Ti6TaCo5(001) surface (Immm), 18.9 Å film by r²SCAN (remark: doubtful) -> specific surface energy 2.26 J/m^2
Ba2ScSnO6 (Fm-3m) by BEEF-vdW -> electronic density of states near the Fermi level (within about 0.4 eV) 0.732 states/eV per atom
HfZr2Ag, (110) film, about 9 Å thick, with Nb for the outermost Zr by r²SCAN -> electronic density of states near the Fermi level (within about 0.2 eV) 1.262 states/eV per atom
CaYS2, (110) film, about 11 Å thick ({100} on the underlying cubic axes), with Cd for the outermost Ca by r²SCAN -> electronic density of states near the Fermi level (within about 0.2 eV) 0.317 states/eV per atom
YAgS2(100) surface (C2), 16.6 Å film by DFT-LDA -> valence band maximum below the vacuum level 6.16 eV
Hf4ZrTiN6 (P3) by r²SCAN -> a-axis length 5.406 Å, unit cell dimension c 5.394 Å
Al3As2Sb(010) surface (Pmn2_1), 12.4 Å film by HSE -> theoretical E_g (direct) 1.787 eV
Na2B2Se7 (P-1) by DFT-LDA -> theoretical maximum gap around the Fermi energy 1.440 eV, theoretical HOMO-LUMO gap 1.440 eV
In4GaAsSb4 (R3m), neutral point defect As_In (site 1 of 4), 30-atom cell by HISS -> electronic density of states near the Fermi level (within about 0.4 eV) 0.082 states/eV per atom
Sn6GeSi3 (R3m), neutral Sn vacancy (site 1 of 6), 30-atom cell by vdW-DF2 (remark: doubtful: a label or description may not fit the structure that was computed) -> electronic density of states near the Fermi level (within about 0.4 eV) 0.273 states/eV per atom
SrCaAg2 (P4/mmm), (110) surface, 8.0 Å film by GGA-PBEsol -> work function 2.81 eV
RhNbO4(100) surface (I4_1md), 10.1 Å film by PET-MAD-S 1.6 (machine-learned potential) -> specific surface energy 1.14 J/m^2
Ag2HgO4 (I4_1/a), neutral point defect V_Ag, 28-atom cell by PBE0 (remark: doubtful) -> theoretical maximum gap around the Fermi energy 1.318 eV, theoretical HOMO-LUMO gap 1.318 eV
PdNi5 (P-62m) by DFT-LDA -> electronic density of states near the Fermi level (within about 0.2 eV) 1.971 states/eV per atom, spin polarization ratio near the Fermi energy -83.39 %, largest local magnetic moment (spin contribution) 0.667 Bohr magnetons
TaTiSi3C5 (Cm) by r²SCAN -> average distance d_avg from Ti to the 4 nearest atoms 2.050 Å, average distance d_avg from Ta to the 4 nearest atoms 2.068 Å
Ca2CuFeO3Se (P4/nmm), (100) surface, 9.5 Å film by HSE (remark: doubtful) -> electron affinity 3.02 eV
AlB3N4(11-20) surface (R3m), 4.0 Å film by HSE12 -> theoretical E_gap 2.48 eV
Na2Mn3Cl8 (R-3m), point defect Se_Cl (3-fold site), 1 in 16 by PBEsol+DMFT -> long-time d-shell moment in the paramagnet (maximum over sites) 4.873 Bohr magnetons, maximum short-time (τ = 0) d-shell moment 4.885 Bohr magnetons
SnSi5C4Ge2 (Pm), neutral point defect V_Si (site 3 of 5), 24-atom cell by HSE -> electronic density of states near the Fermi level (within about 0.4 eV) 0.109 states/eV per atom
Ni3ZnAl2 (P4/mmm), point defect Pb_Al, 1 in 8 by r2SCAN+SOC (remark: doubtful: it includes the strain energy of another functional's geometry) -> substitutional energy 3.19 eV
Cd2Zn3O5 (R-3m), point defect Hg_Cd, 1 in 8 by DFT-LDA (remark: doubtful: it includes the strain energy of another functional's geometry) -> substitutional energy 1.68 eV
TiNi2Si2 (I4/mmm) by TPSS -> electronic density of states near the Fermi level (within about 0.4 eV) 0.670 states/eV per atom
Hf2Zr2NbN5 (C2), point defect Na_Zr (site 1 of 2), 1 in 6 by HSE -> electronic density of states near the Fermi level (within about 0.4 eV) 0.207 states/eV per atom
Fe5CoPt4(110) surface (Pmmm), 8.6 Å film by optB88-vdW -> electronic density of states near the Fermi level (within about 0.2 eV) 0.942 states/eV per atom, spin polarization ratio near the Fermi energy -58.93 %, largest local magnetic moment (spin contribution) 3.057 Bohr magnetons